Q: What does SCAN+rVV10 give for Ca₄Mg₄SnGe₃ in I4mm (remark: doubtful: it includes the strain energy of another functional's geometry)?
A: The energy of mixing from CaMgSn and CaMgGe in the P4/nmm structure is 11.25 meV/atom.